[r2SCAN on r2SCAN+rVV10 geometries] amorphous SiO_x (x = 1.75) in a supercell of composition Si40O70, reaction Si-Si + NH3 → Si-NH2 + H-Si of one molecule with one Si-Si bond, at the bond giving the lowest saddle point located (remark: barely checked against measurements; the glass is a bond-switching model; probably about 0.2 eV too low, to judge by coupled cluster on molecules): activation energy Ea from the lowest-energy pre-reaction state at the bond = 2.02 eV
[r2SCAN+rVV10] bare W(110) facet, reaction AlCl3 → AlCl2* + Cl* (dissociative adsorption), 1.13 nm² surface cell (remark: this method missed its lab check on barriers): Ea from the adsorbed state = 0.01 eV, ΔETS with reactants at infinite separation as reference = -2.71 eV, reverse reaction barrier = 0.23 eV
[HSE06-D3(BJ)//r2SCAN+rVV10] α-cristobalite SiO2(101) surface with a coverage of 4.9 Cl/nm², etch step (*O)SiCl3 + Cl2(g) → *OCl + SiCl4(g) (Cl2 breaking the last Si-O back bond; once the site has reacted with 2 HCl), 1.63 nm² surface cell (remark: r2SCAN+rVV10 missed its lab check on barriers; a lower path may exist): Ea (from the adsorbed state) = 3.01 eV, saddle-point energy relative to the separated-reactant asymptote = 2.72 eV, backward barrier from the surface-bound products = 1.60 eV, overall activation barrier including desorption (largest uphill energy difference from any state to a later one) = 3.01 eV
[HSE06-D3(BJ)//r2SCAN+rVV10] β-Si3N4(0001) with 6.0 F and 6.0 NH per nm², etch step (*N)2SiF2 + CHF3(g) → (*N)SiF3 + *N(CHF2) (CHF3 breaking the Si-N back bond; once the site has reacted with 1 HF; the site also has a dative bond to *NH2), 1.50 nm² cell (remark: r2SCAN+rVV10 missed its lab check on barriers): Ea (from the adsorbed state) = 3.07 eV, saddle-point energy relative to the separated-reactant asymptote = 2.85 eV, activation energy of the reverse reaction = 2.37 eV, effective barrier (largest energy rise from an earlier to a later state along the pathway) = 3.07 eV
[HSE06-D3(BJ)//r2SCAN+rVV10] AlN(10-10) with full NH2 coverage of the surface Al sites and full H coverage of the surface N sites (one per site), reaction N-AlMe(OiPr)* + N2H4 → N-Al(OiPr)(NHNH2)* + CH4 (co-reactant's ligand exchange; following N-H* + AlMe2(OiPr) → N-AlMe(OiPr)* + CH4; the grafted Al is bonded to one N and one NH2 of the surface), 0.93 nm² surface cell (remark: r2SCAN+rVV10 missed its lab check on barriers; a higher saddle may lie on the way; a lower path may exist): Ea from the adsorbed state = 1.73 eV, ΔETS with reactants at infinite separation as reference = 1.16 eV, backward barrier from the adsorbed products = 1.84 eV, overall barrier height, largest energy difference between any state and a later, higher one, counting desorption = 1.73 eV
[rev-vdW-DF2//r2SCAN+rVV10] (100) surface of LiF, ligand transfer F* + HCOOH → HCOO* + HF, which hands HCOO to a top Li atom (originally bonded to 5 F), 1.18 nm² surface cell (remark: r2SCAN+rVV10 missed its lab check on barriers; a lower path may exist; no saddle was found; the ligand ends on another atom): Ea from the adsorbed state = 1.18 eV
[r2SCAN+rVV10] hydroxylated bixbyite In2O3(111), with 3.4 bridging OH per nm², reaction O-H* + O-In(acac)2* → (O)2In(acac)* + Hacac (later ligand exchange; following O-H* + In(acac)3 → O-In(acac)2* + Hacac; the grafted In is bonded to one O and one OH of the surface), 1.78 nm² cell (remark: this method missed its lab check on barriers; a higher saddle may lie on the way; may be largely strain): activation energy Ea = 2.08 eV, backward barrier from the adsorbed products = 0.59 eV, overall barrier height, largest energy difference between any state and a later, higher one, counting desorption = 2.57 eV
[r2SCAN+rVV10] otherwise Cl-covered Ge(001) with a (2×1) reconstruction, reaction SbH3(g) → SbH2* + H* (dissociative adsorption) at the two atoms of one dimer (bare Ge and bare Ge), 2.56 nm² surface cell (remark: this method missed its lab check on barriers): Ea from the adsorbed state = 0.72 eV, ΔETS with reactants at infinite separation as reference = -0.57 eV, reverse reaction barrier = 1.62 eV
[r2SCAN+rVV10] hydroxylated wurtzite ZnO(0001), with 5.6 bridging OH per nm², reaction OH* + H2O2 → OOH* + H2O (surface group's replacement), 1.08 nm² cell (remark: not checked against measurements; no saddle was found; the barrier from the intact adsorbed state is unknown; the polar slab has an unscreened field; the product isn't quite the equation's): Ea (relative to the path's starting point) = 0.00 eV, overall barrier height, largest energy difference between any state and a later, higher one, counting desorption = 0.99 eV
[rev-vdW-DF2//r2SCAN+rVV10] bare In0.5Ga0.5As(110), etch step *InF + HF(g) → *InF-F + H (on 1 As) (HF splitting its H-F bond; once the site has reacted with 1 HF), 1.46 nm² cell (remark: not checked against measurements; a higher saddle may lie on the way; the alloy is an ordered stand-in; the saddle covers only a later part of the step): Ea (from the adsorbed state) = 0.96 eV, saddle-point energy relative to the separated-reactant asymptote = -0.16 eV
[rev-vdW-DF2//r2SCAN+rVV10] α-Al2O3(0001) bearing 15.3 bridging OH per nm² (hydroxylated), reaction O-H* + Ga(NMe2)3 → O-Ga(NMe2)2* + HNMe2 (first ligand exchange), 1.37 nm² supercell (remark: r2SCAN+rVV10 missed its lab check on barriers; a lower path may exist): activation energy Ea measured from the adsorbed state = 0.60 eV, saddle-point energy relative to the reactant asymptote = -0.95 eV
[rev-vdW-DF2 on r2SCAN+rVV10 geometries] amorphous Na2Si2O5, reaction Na-O + H2 → Na-H + H-O of one molecule with one Na-O bond, at one 2.41 Å bond picked for a low transition state, with the attacked Na bonded to 4 O, and the leaving O to 1 Si and 4 Na at angles of 76°, 89°, 112° and 137° to the bond (remark: barely checked against measurements; a learned potential made the glass; other bonds change too; probably about 0.2 eV too low, to judge by coupled cluster on molecules; the search is unsure in glasses with a metal; includes the molecule's move from another atom, where it may react more easily): activation energy Ea from the lowest-energy pre-reaction state at the bond = 1.32 eV
[HSE06-D3(BJ)//r2SCAN+rVV10] Si0.5Ge0.5(100)-(2×1), with one Cl on each dimer atom, etch step (*Si)2SiCl2 → the surface without it + SiCl2(g) (SiCl2 leaving; once the site has reacted with 1 HCl), at the Si that starts bonded to Cl at 2.06, Cl at 2.07, Si at 2.36 and Si at 2.38 Å, whose 2.36 Å bond breaks, whose 2.38 Å bond breaks, 1.22 nm² cell (remark: r2SCAN+rVV10 missed its lab check on barriers; a lower path may exist; includes the strain of a crowded layer; one random arrangement of the alloy; other bonds change too): reaction barrier = 2.41 eV, backward barrier from the surface-bound products = 0.10 eV, overall activation barrier including desorption (largest uphill energy difference from any state to a later one) = 3.24 eV
[rev-vdW-DF2//r2SCAN+rVV10] 3C-SiC(001) (2×1), H-covered apart from the site, reaction SiH3* → SiH2* + H* (decomposition of an adsorbed fragment; the group's H moves to a surface Si atom that is bonded to its site) at the two atoms of one dimer (Si-SiH3 and bare Si), 1.52 nm² surface cell (remark: r2SCAN+rVV10 missed its lab check on barriers): activation energy Ea = 1.08 eV, reverse reaction barrier = 0.99 eV
[rev-vdW-DF2//r2SCAN+rVV10] hydroxylated m-HfO2(-111) (2.3 terminal OH nm⁻², 2.3 bridging OH nm⁻²), reaction O-AlMeCl* + H2O → O-AlCl(OH)* + CH4 (co-reactant's ligand exchange; following O-H* + AlMe2Cl → O-AlMeCl* + CH4; the grafted Al is bonded to one O and one OH of the surface), 1.31 nm² surface cell (remark: r2SCAN+rVV10 missed its lab check on barriers; a higher saddle may lie on the way; a lower path may exist; the barrier may be largely the molecule's release from another site): Ea from the adsorbed state = 1.71 eV, ΔETS with reactants at infinite separation as reference = 0.44 eV, backward barrier from the adsorbed products = 2.02 eV
[RPBE//r2SCAN+rVV10] clean (110) facet of GaAs, etch step (*AsCl)(*Cl)GaCl2 → the surface without it + GaCl3(g) (GaCl3 leaving; once the site has reacted with 3 Cl2), 1.35 nm² surface cell (remark: not checked against measurements; no saddle was found): reaction barrier = -0.15 eV, overall activation barrier including desorption (largest uphill energy difference from any state to a later one) = 0.00 eV
[HSE06-D3(BJ)//r2SCAN+rVV10 with a CCSD(T) cluster correction] (110) surface of silicon with every outermost atom terminated by a single hydrogen atom, etch step (*Si)(*SiH)2SiH + H2O(g) + NH3(g) → (*Si)(*SiH)2Si(OH) + H2(g) + NH3(g) (H2O replacing H, with NH3 as the proton's relay), 1.25 nm² surface cell (remark: r2SCAN+rVV10 missed its lab check on barriers): Ea (from the adsorbed state) = 1.26 eV, saddle-point energy relative to the separated-reactant asymptote = 0.75 eV, back-reaction barrier from an intermediate = 1.55 eV
[rev-vdW-DF2//r2SCAN+rVV10] clean InN(11-20), reaction Ga(C2H5)3(g) → Ga(C2H5)2* + C2H5* (dissociative adsorption; Ga(C2H5)2 goes to the N atom and C2H5 to the In atom) at two bonded surface atoms (bare In and bare N), 1.40 nm² cell (remark: r2SCAN+rVV10 missed its lab check on barriers): Ea from the adsorbed state = 0.26 eV, ΔETS with reactants at infinite separation as reference = -1.61 eV, reverse reaction barrier = 0.45 eV
[r2SCAN+rVV10] ScF3(100), fivefold site, ligand transfer F* + SiBr4 → Br* + SiFBr3, which hands Br to a top Sc atom (originally bonded to 5 F), 1.62 nm² surface cell (remark: this method missed its lab check on barriers): Ea from the adsorbed state = 0.23 eV, saddle-point energy relative to the separated reactants = -0.49 eV, backward barrier from the adsorbed product state = 0.50 eV
[rev-vdW-DF2//r2SCAN+rVV10] otherwise clean (110)-oriented AlSb surface, reaction H* + H* → H2(g) (recombinative desorption) at two bonded surface atoms (Al-H and Sb-H), 1.61 nm² surface cell (remark: r2SCAN+rVV10 missed its lab check on barriers): activation energy Ea = 0.91 eV, backward barrier from the adsorbed products = 0.97 eV
[RPBE//r2SCAN+rVV10] bare Al(111), reaction CoCp2 → Co(C5H5)* + C5H5* (dissociative adsorption), 1.10 nm² cell (remark: r2SCAN+rVV10 missed its lab check on barriers; a higher saddle may lie on the way; the saddle covers only a later part of the step): Ea from the adsorbed state = 1.36 eV, ΔETS with reactants at infinite separation as reference = 1.33 eV
[rev-vdW-DF2//r2SCAN+rVV10] clean InAs(111)B-2×2, reaction Ga(C2H5)3(g) → Ga(C2H5)2* + C2H5* (dissociative adsorption) at two atoms of one trimer (bare As and bare As), 1.92 nm² cell (remark: r2SCAN+rVV10 missed its lab check on barriers): Ea from the adsorbed state = 1.29 eV, ΔETS with reactants at infinite separation as reference = 0.50 eV, overall reaction barrier, maximum energy rise from any state to a subsequent state = 1.29 eV
[r2SCAN+rVV10] GaF3(01-12), fivefold site, ligand transfer F* + Ga(CH3)3 → CH3* + GaF(CH3)2, which hands CH3 to a top Ga atom (originally bonded to 5 F), 2.01 nm² surface cell (remark: this method missed its lab check on barriers; no saddle was found): activation barrier from the start of the path = 0.00 eV
[r2SCAN+rVV10] SnF4(001), ligand transfer F* + TiCl4 → Cl* + TiFCl3, which hands Cl to a top Sn atom (originally bonded to 6 F; already with 2 Cl in place of as many F), 1.65 nm² cell (remark: this method missed its lab check on barriers; a higher saddle may lie on the way; a lower path may exist): Ea from the adsorbed state = 0.89 eV, saddle-point energy relative to the separated reactants = 0.46 eV, backward barrier from the adsorbed product state = 0.59 eV, maximum energy climb along the path through desorption, from any state to a later one = 0.89 eV